compound; space group; system; theory; result
BaSi2 (barium disilicide); P6/mmm; uniaxial [11-20] strain of +1%; MACE-MPA-0 (machine-learned potential); "elastic strain energy 0.294 meV atom⁻¹; uniaxial tensile stress (negative in compression) 0.376 GPa"
AlGa2In2P5; Imm2; -; LDA; ΔHf -0.37 eV/atom